Calculated properties

Within PBEsol, Y$_{3}$Si$_{2}$N$_{3}$O$_{4}$ (space group I$\bar{4}$m2) is found to have a cell volume per atom of 10 Å^3/atom.